DFT results

| crystal | symmetry | case | theory | remark | unpaired electrons (charge +1) | unpaired electrons (charge 0) | unpaired electrons (charge -1) | local moment on the As atom (charge 0, in its PAW sphere) [μB] |
|---|---|---|---|---|---|---|---|---|
| cubic MgZn7Se8 | F-43m, cubic | As_i defect, alloy with ordered site occupancies | r2SCAN | the spin is unsure; a lower state may be missing | 0.0 | 1 | 0.0 | 0.24 |